optB88-vdW gives NiSi2 (Fm-3m, no. 225) (+4.5% shear strain between [110] and [001]) a lowest optical phonon at the zone centre (negative if imaginary) of 266.0 cm⁻¹.
r2SCAN predicts that NiBi2 (C2/m, no. 12) has a lowest optical phonon at the zone centre (negative if imaginary) of 52.12 cm⁻¹.
PBEsol predicts that Sn2S5 (C2/m, no. 12) has a hole mass (harmonic mean over directions) of 0.532 m_e, a shear modulus (Hill average) of 11.92 GPa, a Young's modulus (Hill average) of 29.46 GPa, a Poisson's ratio (Hill average) of 0.236 and a longitudinal speed of sound in a polycrystal of 3.018 km/s.
HSE06 gives GdIr (P63/mmc) a volume of 22.9 Å³ per atom.
HISS predicts that RhSn2 (Fm-3m, no. 225) (+2% biaxial strain in the (001) plane, other dimensions held) has a density of states within about 0.2 eV of the Fermi level of 0.304 states/eV per atom, a mean Fermi velocity of 10.23 10⁵ m/s, an energy relative to the unstrained cell of 14.01 meV/atom and a mean in-plane stress, positive in tension of 5.014 GPa.
r2SCAN gives AlRh2Ni (P4/mmm, no. 123) a highest zone-centre vibration of the computed cell of 359.6 cm⁻¹.
PBEsol predicts that MgZn4Al2 (C2/m, no. 12) has a lowest optical phonon at the zone centre (negative if imaginary) of 73.72 cm⁻¹, an electron-phonon coupling constant λ of 0.475 and an electrons' mean free path at 300 K of 11.64 nm.
r2SCAN gives Ca2CdSeO6 (R3, no. 146) (on the lattice of Ca2CdTeO6) (remark: without LO-TO splitting) a top optical phonon of 637 cm⁻¹.
LDA predicts that W2CuRh (Pmm2, no. 25) has an energy of formation of 0.07 eV per atom.
HSE06 gives SrCaMgP2 (Cmc21) a theoretical smallest direct gap of 2.093 eV.
PBEsol gives BaYBS4 (C2/m, no. 12) a volume of 22.2 Å³ per atom.
PBEsol gives HfSeTe (F-43m) a bulk modulus of 36 GPa.
r2SCAN gives Cd3Hg2Zn3S8 (P3m1, no. 156) (-1% biaxial strain in the (0001) plane) a theoretical smallest direct gap of 0.961 eV.
HSE03 gives ordered AlAs0.2Sb0.8 (R3m, no. 160) (-1.6% biaxial strain in the (0001) plane) a theoretical smallest direct gap of 0.988 eV.
r2SCAN predicts that Sr2ScSbO6 (Fm-3m, no. 225) has a static permittivity of 32.6. Measurements on Sr2ScSbO6 (tetragonal) find a static permittivity of 12.5 (at 1 MHz).
r2SCAN gives ZnIn2SiO6 (R3, no. 146) a mean electron mass of 0.26 electron masses.